Calculated properties

Task: estimate the r2SCAN, for the best-conducting or the mean polarisation result for TaMoPt4 (Pmmm, No. 47).
Answer: lowest plasmon resonance energy (max-conductivity or avg. polarization) 12.97 eV